First-principles data

1. ZnInLaTeSe2 (Pm, No. 6): GGA-PBEsol average volume per atom 30.3 Å^3/atom
2. InI2 (Pnna, No. 52), (001)-oriented surface, thickness t = 16.6 Å: r²SCAN VBM depth below vacuum 6.33 eV
3. Al5Co2 (P63/mmc, No. 194), germanium at the aluminum position (GeAl) (next to 10 Al and 3 Co), 1/20 substitution: LDA (remark: doubtful: it includes the strain energy of another functional's geometry) energy of substitution 0.76 eV
4. FeMg2BaH8 (P-3m1, No. 164), (10-10)-oriented surface, thickness t = 7.8 Å: HISS computed direct band gap 4.677 eV
5. Mo2SeS3 (Pm), sheet, 3 layers: LDA cleavage energy Ecl 0.35 J/m²
6. Nb2PdTe6, tin at the niobium position (SnNb) in a sheet, 1/6 substitution: r²SCAN+SOC (remark: doubtful: it includes the strain energy of another functional's geometry) energy of substitution 2.48 eV
7. ZrAu2K2Te4 (C222, No. 21): SevenNet-l3i5 (machine-learned potential) highest Γ-point phonon frequency of the simulation cell 206.8 cm^-1
8. In3Sc4YN8 (Pm, No. 6), oxygen at the nitrogen position (ON) (site 5 of 8), 1/16 substitution: optB88-vdW (remark: doubtful: it includes the strain energy of another functional's geometry) energy of substitution -2.31 eV
9. LuVO3 (Pnma), (100) surface, 11.1 Å film: HSE06 total magnetic moment per atom 0.40 Bohr magnetons per atom
10. PtIr5Hf2 (Pbam, No. 55): r²SCAN N(E) within ~0.4 eV of EF 0.545 states/eV per atom
11. Rh7Mo (Fm-3m, No. 225), neutral rhodium vacancy defect (VRh) (next to 12 Rh), calculated in a cell of 32 atoms: N12 N(E) within ~0.4 eV of EF 1.232 states/eV per atom
12. CdCu2Ca5 (Fmmm, No. 69), lanthanum at the calcium position (LaCa) (9-fold site), 1/20 substitution: SevenNet-l3i5 (machine-learned potential) energy of substitution -0.03 eV
13. Sr8RhAu2 (C2/m), (010) surface, 9.6 Å film: BEEF-vdW workfunction 2.59 eV
14. Mg4SeTe3 (R3m, No. 160), (11-20)-oriented surface, thickness t = 4.5 Å: HSEsol computed direct band gap 3.750 eV
15. Ca2PN3 (Cmce, No. 64), (001)-oriented surface, thickness t = 16.8 Å: HISS VBM depth below vacuum 5.12 eV
16. Al5Co2RhRu2 (Pm, No. 6): PET-OMat-S (machine-learned potential) ΔHf -0.73 eV atom⁻¹
17. SnZr5Ge2 (Fmmm, No. 69), antimony at the germanium position (SbGe), 1/8 substitution: PET-OMat-S (machine-learned potential) energy of substitution 0.37 eV
18. Cu2CaP2 (I4/mmm, No. 139), neutral copper vacancy defect (VCu), calculated in a cell of 25 atoms: HSE06 N(E) within ~0.4 eV of EF 0.101 states/eV per atom
19. Al2In3As5 (C2/m, No. 12): v2-sregTM N(E) within ~0.4 eV of EF 0.440 states/eV per atom
20. Tl2Co3O8 (C2/m, No. 12): r²SCAN+rVV10 N(E) within ~0.4 eV of EF 0.548 states/eV per atom, spin polarization near the Fermi level -40.17 %, maximum local spin moment 0.316 Bohr magnetons
21. Ti4Pd4Zn (I4/mmm): GGA-PBEsol average volume per atom 14.9 Å^3/atom
22. Zn2Ni3Ti (P4/mmm, No. 123), (110)-oriented surface, thickness t = 7.7 Å: GGA-PBEsol computed bandgap 0.00 eV
23. BiInTe (Pnma, No. 62), bromine at the tellurium position (BrTe), 1/8 substitution: HSE06 computed largest gap near EF 0.610 eV, computed occupied-unoccupied gap 0.000 eV
24. Pb3O4 (Pbam, No. 55), tantalum at the lead position (TaPb) (site 1 of 2), 1/12 substitution: r²SCAN energy of substitution -6.76 eV
25. Zr5Sb3P (P63/mcm, No. 193), neutral antimony vacancy defect (VSb), calculated in a cell of 36 atoms: BEEF-vdW N(E) within ~0.4 eV of EF 0.596 states/eV per atom
26. α-PbO2-type GeO2 (Pbcn, No. 60), gold at the germanium position (AuGe), 1/16 substitution: HSE06 computed largest gap near EF 2.133 eV, computed occupied-unoccupied gap 2.133 eV, net spin magnetic moment per cell 1 Bohr magnetons, maximum local spin moment 0.424 Bohr magnetons; vs observed: undoped GeO2 (rutile, P42/mnm): band gap 4.68 eV
27. CuHf3C (Cmcm, No. 63), (110)-oriented surface, thickness t = 9.5 Å: HSE12 computed bandgap 0.00 eV
28. HgSn2S3 (I4/mmm, No. 139), (110)-oriented surface, thickness t = 11.5 Å: HSE06 computed bandgap 0.99 eV
29. CoBaSi (P4/nmm, No. 129): MACE-MPA-0 (machine-learned potential) average volume per atom 27.4 Å^3/atom
30. Ni5ZrSc4 (P4/mmm, No. 123), (110)-oriented surface, thickness t = 4.4 Å: HSE06 N(E) within ~0.2 eV of EF 0.662 states/eV per atom
31. PdTeI2 (P21/m, No. 11), 2D sheet, number of layers: 1: HSE06+D3(BJ) (remark: doubtful: it includes the strain energy of another functional's geometry) ΔHf -0.40 eV atom⁻¹
32. Pd3W (Pmmn, No. 59), (100)-oriented surface, thickness t = 6.8 Å: GGA-PBEsol N(E) within ~0.2 eV of EF 0.898 states/eV per atom